Calculated properties

Ge₂Ga₂Se₅ [#164] by rev-vdW-DF2 → volume 22 Å³/atom